Computed values

We ran DFT (PBEsol) on a sheet of GaS (-0.75% uniaxial strain in its plane, at right angles to a shortest lattice vector) and found that its E_vac − E_VBM is 6.3 eV. When a 2D slab of MoSeTe is calculated with LAK, the E_vac − E_VBM is 5.1 eV. We ran DFT-LDA on a 2D slab of Hg6Si2O7 (uniaxial ε = -2.4% along the shortest lattice translation) and found that its E_vac − E_VBM is 5.0 eV. We ran DFT (PBE) on a sheet of BiInSe3 (-1.6% biaxial strain in its plane) (remark: doubtful) and found that its E_vac − E_VBM is 6.1 eV. We ran HSE06@PBE on a 2D slab of Ga3TeSeS and found that its E_vac − E_VBM is 6.1 eV. When a 2D slab of ordered W0.5Mo0.5S2 is calculated with DFT (PBEsol), the E_vac − E_VBM is 5.9 eV. When a sheet of InS (+4.5% uniaxial strain along a shortest lattice vector) is calculated with HSE06@PBE, the E_vac − E_VBM is 6.8 eV. When a sheet of ZrSnS4 (on the lattice of ZrSnSe4) is calculated with DFT-LDA, the E_vac − E_VBM is 6.8 eV. We ran PBE+D3(BJ) on a 2D slab of BaPbSn2F8 and found that its E_vac − E_VBM is 6.0 eV. We ran DFT (PBEsol) on a 2D slab of InGaSe3 (in-plane uniaxial ε = -2%, ⊥ shortest lattice translation) (remark: doubtful) and found that its E_vac − E_VBM is 6.0 eV. When a 2D slab of HfSeTe (+2.4% equibiaxial in-plane strain) is calculated with DFT (PBE), the E_vac − E_VBM is 4.9 eV. When a sheet of Ge2CrMoTe6 is calculated with DFT (PBE), the E_vac − E_VBM is 5.0 eV. When a 2D slab of ordered InTe0.5Se0.5 (-1% equibiaxial in-plane strain) is calculated with r2SCAN meta-GGA, the E_vac − E_VBM is 5.4 eV. When a 2D slab of ordered WSe1.5Te0.5 is calculated with DFT (PBE) (remark: doubtful), the E_vac − E_VBM is 4.8 eV. When a sheet of GeSe is calculated with MS2, the E_vac − E_VBM is 4.5 eV. We ran DFT (PBE) on a 2D slab of ordered Hf0.5Zr0.5S2 and found that its E_vac − E_VBM is 6.6 eV.